DFT results

According to DFT (PBE), tetragonal Ga$_2$TeS (space group P4/mmm, tetragonal) (under 1 GPa) has an electronic DOS in a window of about ±0.2 eV centered on the Fermi energy of 0.335 states/eV per atom and an average Fermi velocity of 9.076 10⁵ m/s.
At the DFT (PBEsol) level, cubic NbN (under 1.5 GPa) shows an electronic DOS in a window of about ±0.2 eV centered on the Fermi energy of 0.470 states/eV per atom.
According to r2SCAN+rVV10, MoTaS2Se2 (space group P-6m2) has an electronic DOS in a window of about ±0.2 eV centered on the Fermi energy of 0.422 states/eV per atom.
At the PBEsol+U level, cubic SrFeRu$_2$O$_6$ (space group Fm$\bar{3}$m, cubic) (remark: doubtful) shows an electronic DOS in a window of about ±0.2 eV centered on the Fermi energy of 1.716 states/eV per atom.
According to DFT (r2SCAN), tetragonal ZrNbN$_2$ (space group P4/mmm, tetragonal) has an electronic DOS in a window of about ±0.2 eV centered on the Fermi energy of 0.445 states/eV per atom.
According to DFT (LDA), a sheet of VNbS4 (-2% uniaxial strain along a shortest lattice vector) has an electronic DOS in a window of about ±0.2 eV centered on the Fermi energy of 0.893 states/eV per atom and a largest local spin magnetic moment μ$_{spin}$ of 0.000 μ_B.
At the PBE+D3(BJ) level, NbWSe2Te2 (space group P3m1) (-3% biaxial strain in the (0001) plane) shows an electronic DOS in a window of about ±0.2 eV centered on the Fermi energy of 0.780 states/eV per atom, a strain energy of 23.94 meV atom⁻¹ and a mean in-plane stress σ$_∥$ (positive = tensile) of -5.289 GPa.
According to SCAN, cubic Zr$_3$TiN$_4$ (space group Pm$\bar{3}$m, cubic) has an electronic DOS in a window of about ±0.2 eV centered on the Fermi energy of 0.375 states/eV per atom.
At the DFT (LDA) level, hexagonal CrN (space group P$\bar{6}$m2, hexagonal) shows an electronic DOS in a window of about ±0.2 eV centered on the Fermi energy of 0.636 states/eV per atom and an average Fermi velocity of 3.605 10⁵ m/s.
At the DFT (LDA) level, orthorhombic InBNAs (space group Pmm2, orthorhombic) shows an electronic DOS in a window of about ±0.2 eV centered on the Fermi energy of 0.286 states/eV per atom and an average Fermi velocity of 6.416 10⁵ m/s.
According to DFT (PBE), rock-salt TiN (-1.5% (110) biaxial strain) has an electronic DOS in a window of about ±0.2 eV centered on the Fermi energy of 0.409 states/eV per atom, an average Fermi velocity of 7.170 10⁵ m/s, a strain energy of 8.252 meV atom⁻¹ and a mean in-plane stress σ$_∥$ (positive = tensile) of -9.352 GPa.
According to DFT (r2SCAN), NiAs-type PtSn (space group P63/mmc) has an electronic DOS in a window of about ±0.2 eV centered on the Fermi energy of 0.345 states/eV per atom and an average Fermi velocity of 10.23 10⁵ m/s.